Calculated properties

[DFT-r2SCAN] Ba₂CuB₂O₆ in C2/m: b-axis hole effective mass = 2.9 m₀
[DFT-r2SCAN] CdRh₂Gd₂ in Immm: ħω_p = 3.80 eV, root-mean-square Fermi velocity = 4.58 ×10⁵ m/s, bulk resistivity × electron mean free path = 17.0 ×10⁻¹⁶ Ω m², minimum plasma frequency = 3.47 eV, largest principal plasma frequency = 4.27 eV, resistivity–mean free path product along the best axis = 13.3 ×10⁻¹⁶ Ω m²
[r²SCAN+rVV10 shifted to the HSE06 gap] C₇H₁₁NO₇ in P2₁: n (E ∥ b, λ = 589 nm) = 1.50, n(589 nm) at 35° from the a axis = 1.66, refractive index (589 nm, 41° from c) = 1.81
[r²SCAN+rVV10] TcLa₆Br₁₀ in P1̄: heat of formation = -1.85 eV/atom